Formula  Space group  Theory  Remark  ΔHf [eV atom⁻¹]  experimental value
Al9BaNi2  P6/mmm  PET-OMat-S (machine-learned potential)  -  -0.38  -
MgSn4GeO6  Pmm2  rVV10  -  -1.56  -
AlGa2O6Sc  R3  PBEsol  -  -2.61  -
beta-Ga2O3  -  PBE  doubtful: it includes the strain energy of another functional's geometry  -1.80  formation enthalpy = -1089.1 kJ/mol, or -2.2576 eV/atom (β, monoclinic)